Within ωB97M-V/SMD//B3LYP-D4, the aqueous cleavage of the Hf-O bond of Hf(OH)3-OHf(OH)3 (a cluster model of HfO2) by F⁻ (1 further explicit water, etchant at 1 mol/L, a path on which the metal first binds the new group) (remark: this method missed its lab check; includes the metal's uptake of water; the metal may hold too few waters; with so few waters the separated reactants lie too high, so the etchant seems too reactive; forms with a further bridge, which can be much lower, were left out) is found to have an electronic energy change on forming the reactant complex from the isolated reactants of -99.5 kJ/mol, an electronic energy of the Hf–F bond-forming first transition state with respect to the separated reactants of -84.3 kJ/mol, an E$_{el}$(INT1, bond intact, new non-water group on the metal) − E$_{el}$(separated reactants) of -164.2 kJ/mol, an electronic energy of the second saddle point (H transfer) relative to the separated-reactant asymptote of -95.2 kJ/mol, an electronic energy, with respect to the isolated reactants, of the second intermediate with the bond unbroken and a new group other than H2O bound to the metal centre of -170.0 kJ/mol and an electronic energy ΔE of the third TS (rupture of the Hf–O bond) measured from the isolated reactants of -107.5 kJ/mol.